Calculated properties

* Y3AlO6 in Cmc2_1: G0W0 with spin-orbit coupling calculated band gap 6.74 eV